At the SevenNet-l3i5+D3(BJ) (machine-learned potential) level, RuLuNaH6 [F-43m] ([110]–[001] shear strain: +2.25%) shows a strain energy per atom of 0.375 meV atom⁻¹ and a shear stress τ of 0.598 GPa.

At the TASK level, ScGdO3 [Pnma] (uniaxial strain ε = +1% along [100]) shows a total magnetic moment per atom of 1.40 μB/atom.

According to DFT (PBEsol), Al3PSb2 [P3m1] (uniaxial strain ε = -0.8% along [0001]) has an atomic volume of 26.1 Å3/atom.

According to HISS, SnHf2 [I4/mmm] has an electronic DOS in a window of about ±0.2 eV centered on the Fermi energy of 0.267 states/eV per atom, a Fermi-surface average of v_F of 4.846 10⁵ m/s, a G_Hill of 63.39 GPa, a Hill-averaged Young's modulus of 162.7 GPa, a C11 of 172.0 GPa and a C12 of 128.0 GPa.